First-principles data

Compound & Symmetry & Case & Theory & Remark & Result \\
\hline
gas-phase dissociative electron attachment e⁻ + YCl2(OtBu) → YCl2⁻ + OtBu & - & - & PBE0-D3(BJ)//ωB97X-D3(BJ) & not checked against measurements & thermochemical threshold at 0 K 3.62 eV \\
aqueous [Sn(HPO4)(OH)3(H2O)2]⁻ & - & octahedral, singlet, ligand bound by 1 phosphoryl O, protonated at phosphoryl O; ligand, in any protonation state: phosphate & B3LYP-D4/C-PCM with no outer waters & - & Sn–O_phosphoryl distance 2.081 Å; smallest Sn–O bond length to a hydroxido ligand 2.018 Å; maximum Sn–OH bond distance 2.023 Å; r$_{min}$(Sn–O$_{water}$) 2.253 Å; length of the longest tin–water bond 2.261 Å \\
amorphous gallium zinc oxide with an atomic Ga:Zn ratio of 2:1 & - & O atom (bonded to 2 Ga and 1 Zn at 1.83 to 1.91 Å), pristine, quenched model 3 & r²SCAN & such values missed their lab check; a learned potential made the glass & electric quadrupole coupling constant C_Q of the O-17 nucleus 6.69 MHz; electric field gradient asymmetry parameter 0.39 \\
Al vacancy near the interface of SiO$_{2}$ on the polar faces of Al$_{0.25}$Ga$_{0.75}$N & - & 0.6 Å into the Al0.25Ga0.75N from interface 1, the metal face, (0001), of Al0.25Ga0.75N against SiO2, at a site bonded to 3 N + 1 O & HSE & one site in one model; the defect moves or rebonds away from this site; includes a wider rearrangement of the stack; not converged with the cell's size; this method missed its lab check & effective Hubbard correlation energy U of the defect at charge +3 1.21 eV \\
otherwise H-covered AlN(0001) & - & reaction OH* + H* → O* + H2(g) (elimination from an adsorbed fragment; the group's H leaves with the other site's H, and its O atom bonds to that site) at two neighbouring top atoms (Al-OH and Al-H), H on three top atoms in four, 1.00 nm² cell & transition-state theory on HSE06-D3(BJ)//r2SCAN+rVV10 & not checked against measurements; the surface rearranged as it relaxed & log10 k$_{IS}$→TS (k in s⁻¹, IS = start of the path) at 1100 °C 10.1; log10 k$_{IS}$→TS (k in s⁻¹, IS = start of the path) at 1350 °C 10.5; log10 k$_{IS}$→TS (k in s⁻¹, IS = start of the path) at 1600 °C 10.8 \\
gaseous YS & - & name: yttrium monosulfide & binary-encounter-Bethe (BEB) theory on G0W0 levels//ωB97X-D3(BJ) & not checked against measurements & ionization rate constant K$_{iz}$ for Maxwellian electrons at T$_{e}$ = 2 eV 2.3e-15 m³/s; ionization rate constant K$_{iz}$ for Maxwellian electrons at T$_{e}$ = 3 eV 1.1e-14 m³/s; ionization rate constant K$_{iz}$ for Maxwellian electrons at T$_{e}$ = 5 eV 4.2e-14 m³/s; ionization rate constant K$_{iz}$ for Maxwellian electrons at T$_{e}$ = 10 eV 1.4e-13 m³/s \\
N diffusion along the coincidence interface of Mo(110) with N-terminated WC-type TaN(0001) & - & lattices matched 15:14 by surface cells, in-plane rotation 0.4°, TaN lattice strained to fit by 1.4% and -0.7% & RPBE & the same calculation in r2SCAN missed its lab check; an idealized interface & energy of substitutional N above the most favourable N configuration there 1.11 eV; energy penalty for interstitial occupancy by N relative to its most stable state there 0.00 eV \\
SiH$_{2}$(OCH$_{3}$)$_{2}$(g) + SiH$_{4}$(g) → 2 SiH$_{3}$OCH$_{3}$(g) & - & - & ωB97X-D3(BJ) & - & internuclear separation of the reacting Si–O bond in the first reactant 1.64 Å; Mayer bond order (MBO) of the reactive Si–O bond in the first reactant 1.16; Hirshfeld charge of Si in the first reactant 0.44 e; internuclear distance of the reacting Si–H bond in the second reactant 1.48 Å; Mayer bond order in reactant 2 of the Si–H bond involved in the reaction 0.96; Hirshfeld charge on Si in the second reactant 0.29 e \\
alpha-quartz SiO2 & P3221 & F on O's site next to Ge on Si's site, in its lowest form at each charge & r²SCAN & not checked against measurements & lowest principal value of the defect elastic dipole, q = -1, Fermi energy at the valence-band maximum (expansion positive) -1.3 eV; intermediate principal value of the elastic dipole tensor (positive = expansive) for charge state -1, Fermi level at the VBM -0.2 eV; maximum eigenvalue of the elastic dipole tensor P$_{ij}$ for q = -1 and E$_{F}$ = E$_{VBM}$ (positive = expansive) 5.7 eV \\
exchange reaction MoO$_{2}$Cl$_{2}$(g) + BBr$_{3}$(g) → MoO$_{2}$BrCl(g) + BBr$_{2}$Cl(g) & - & - & transition-state theory with Eckart tunneling on r2SCAN-D4//ωB97X-D3(BJ) & not checked against measurements & decadic logarithm of the reaction rate constant in cm³ per molecule per second at 100 °C in the high-pressure limit -20.6; decadic logarithm of the reaction rate constant in cm³ per molecule per second at 200 °C in the high-pressure limit -19.5; decadic logarithm of the reaction rate constant in cm³ per molecule per second at 300 °C in the high-pressure limit -18.7; decadic logarithm of the reaction rate constant in cm³ per molecule per second at 400 °C in the high-pressure limit -18.2 \\
beta-silicon nitride & P6$_{3}$/m & As substitutional on Si, q = -3, As relaxed off-site to a vacancy–interstitial-like geometry, no electron–phonon scattering, isotropic average & HSE06 (partly with r2SCAN force constants) + T-matrix and Boltzmann transport & the same calculation in r2SCAN missed its lab check on dopants that give free carriers; the defect's scattering is probably a little low; rough, as it's largely extrapolated to long waves; this method makes the pure crystal's conductivity far too high & lattice thermal conductivity at 300 K for a defect concentration of 1 × 10²¹ cm⁻³ 23.3 W/m·K \\
Al$_{2}$O$_{3}$ film on a cation-terminated (001) In$_{0.5}$Ga$_{0.5}$As substrate & - & Ga dangling bond (backed by two As and one O) with Si in place of the Ga (charge 0; 0.2 Å into the In0.5Ga0.5As from the interface; nearest its centre are Si at 0.0 Å, O at 1.7 Å and As at 2.5 Å) in a stack & PBEsol on HSE06 geometries & atoms' shifts narrowly missed their lab check; one small model of the interface; the alloy is an ordered stand-in & defect-induced initial-state ΔE$_{B}$(O 1s) for one atom at a distance of 4.3 Å from the defect center 0.03 eV; defect-induced initial-state ΔE$_{B}$(Al 2p) for one atom at a distance of 4.3 Å from the defect center 0.08 eV; defect-induced initial-state ΔE$_{B}$(In 3d) for one atom at a distance of 4.4 Å from the defect center 0.01 eV \\